Formula & Symmetry & Functional & Result \\
\hline
CaSn(OH)$_{2}$Br$_{2}$ & P3m1 & r2SCAN + SOC & valence-band spin splitting 74 meV; spin splitting Δ$_{CB}$ 5 meV; spin-splitting parameter α of the conduction band 0.20 eV Å \\
CdSbS$_{2}$Cl & Pnma & HSE06 hybrid DFT & calculated VBM–CBM gap 2.41 eV \\
YGa$_{2}$Sn & P4/mmm & r2SCAN meta-GGA & mean Y Bader volume 15.9 Å3; mean Ga Bader volume 21.6 Å3; mean Sn Bader volume 26.6 Å3 \\
Ra3V2Se8 & R-3m & r2SCAN+rVV10 & electric field gradient V$_{zz}$ at V -1.76 ×10²¹ V/m²; V-site field-gradient asymmetry parameter 0.00; V quadrupolar coupling constant C$_{Q}$ (absolute value) 2.21 MHz; maximum vanadium nuclear quadrupole resonance (NQR) frequency 0.473 MHz \\
Sr$_{2}$Fe(BO$_{3}$)$_{2}$ & C2/m & r2SCAN+U & hole effective mass m$_{h}$* at 11° from [100] 5.4 m_0; hole mass along the b-axis 18 m_0; valence-band hole effective mass at an angle of 11° to the reciprocal axis c* 34 m_0 \\
K$_{2}$NpO$_{2}$Cl$_{4}$ & C2/m & r2SCAN+U & calculated VBM–CBM gap 2.07 eV \\
PdC$_{10}$N$_{2}$H$_{10}$Cl$_{6}$ & P-1 & r2SCAN+rVV10 & distance to the convex hull 200 meV per atom; atomization energy per atom 4.48 eV/atom; theoretical density 2.05 g/cc \\
Mn2NbAl & P4/mmm & r2SCAN meta-GGA & E$_{f}$ -0.18 eV/atom \\
FeO(SO$_{4}$) & C2/c & r2SCAN+U & magnetization M 0.00 Bohr magnetons per atom \\
FrNiI3 & P63/mmc & r2SCAN+U+rVV10 & m$_{e}$* 4.50 m_0 \\
Mg$_{5}$PdAg$_{4}$ & P4/mmm & r2SCAN meta-GGA & Pd 4d partial density of states at the Fermi level per eV per Pd atom 0.17; Ag 4d partial density of states at the Fermi level per eV per Ag atom 0.028 \\
Ca$_{3}$Y$_{5}$ & P4/mmm & r2SCAN meta-GGA & interband contribution to ε$_{2}$ at 3 eV 5.5; interband contribution to ε$_{2}$ at 5 eV 3.2 \\
AgCdBr4 & P2/m & r2SCAN+rVV10 & m$_{e}$* 4.90 m_0 \\
Cr$_{2}$AlB$_{6}$ & P6/mmm & r2SCAN meta-GGA & Cr magnetic moment 1.79 μ_B \\
Zr$_{5}$AuIn$_{4}$ & P4/mmm & r2SCAN meta-GGA & bulk modulus 106 GPa \\
Fe2VSn & Fm-3m & r2SCAN meta-GGA & E$_{f}$ 0.04 eV/atom \\
CsCu3O2 & P-3m1 & r2SCAN + SOC & valence-band spin splitting 0.00 meV; linear spin-splitting coefficient for holes 0.00 eV Å; spin splitting Δ$_{CB}$ 0.00 meV; spin-splitting parameter α of the conduction band 0.00 eV Å \\
Cs$_{2}$TlCrF$_{6}$ & Fm-3m & r2SCAN+U & Cs 5p orbital occupancy per atom 5.9; occupied Cs 5p band centre relative to the VBM -6.79 eV; Tl 6s orbital occupancy per atom 1.8; occupied Tl 6s band centre relative to the VBM -2.58 eV; Tl 6p orbital occupancy per atom 0.4; occupied Tl 6p band centre relative to the VBM -4.76 eV \\
Ti$_{2}$Pd$_{5}$Pt$_{5}$ & C2/m & r2SCAN meta-GGA & real part of the relative permittivity at 633 nm -3.2; optical dielectric constant (imaginary part, 633 nm) 38 \\
Ag$_{4}$CuTe$_{3}$Se$_{8}$ & C2/m & r2SCAN meta-GGA & Ag 4d orbital occupancy per atom 9.8; occupied Ag 4d band center relative to the Fermi level -4.15 eV; Cu 3d orbital occupancy per atom 9.6; occupied Cu 3d band center relative to the Fermi level -2.74 eV; Te 5s orbital occupancy per atom 2.0; occupied Te 5s band center relative to the Fermi level -11.65 eV \\
ZrTaNi$_{6}$ & P-6m2 & r2SCAN meta-GGA & Ta quadrupolar coupling constant C$_{Q}$ (absolute value) 959 MHz; maximum tantalum nuclear quadrupole resonance (NQR) frequency 206 MHz \\
C$_{13}$H$_{10}$N$_{2}$O$_{4}$ & P2$_{1}$ & r2SCAN+rVV10 & mean C Bader volume 10.2 Å3; mean H Bader volume 5.8 Å3; mean O Bader volume 15.9 Å3; mean N Bader volume 10.2 Å3 \\
ordered Ba$_{0.5}$Ca$_{0.5}$Ge & Pnma & r2SCAN meta-GGA & Ba 5d partial density of states at the Fermi level per eV per Ba atom 0.25; Ca 3d partial density of states at the Fermi level per eV per Ca atom 0.27; Ge 4s partial density of states at the Fermi level per eV per Ge atom 0.016; Ge 4p partial density of states at the Fermi level per eV per Ge atom 0.15 \\
K$_{2}$CAsPO$_{7}$ & P2$_{1}$/m & r2SCAN meta-GGA & hole mass along the b-axis 0.40 m_0 \\
La$_{3}$Mg$_{7}$Ag$_{4}$ & C2/m & r2SCAN meta-GGA & C$_{46}$ 0.0 GPa \\
Sc2Pt2Ga & Immm & r2SCAN meta-GGA & mean Sc Bader volume 11.1 Å3; mean Pt Bader volume 25.8 Å3; mean Ga Bader volume 17.0 Å3 \\
V5Ge2B & I4/mcm & r2SCAN meta-GGA & electronic density of states at the Fermi level N(E$_{F}$) 0.54 per eV per atom \\
Sr$_{3}$Co$_{2}$NbO$_{9}$ & C2 & HSE06 hybrid DFT & calculated VBM–CBM gap 1.23 eV \\
Ca$_{3}$Ga$_{2}$N$_{4}$ & C2/c & HSE06 hybrid DFT & calculated smallest direct gap 3.18 eV; calculated energy gap including spin-orbit interaction 3.18 eV \\
Na3NpCl6 & R-3 & r2SCAN+rVV10 & Np magnetic moment 3.69 μ_B \\
HfNb & Imma & r2SCAN meta-GGA & first-neighbor distance r(Nb–Nb) 2.62 angstrom; nearest-neighbour Hf–Nb distance 3.01 angstrom \\
Sr$_{2}$IrPtN & P4/mmm & r2SCAN meta-GGA & reflectance at a wavelength of 450 nm 53 %; reflectance at a wavelength of 550 nm 49 %; reflectance at a wavelength of 633 nm 51 %; reflectance at a wavelength of 650 nm 52 % \\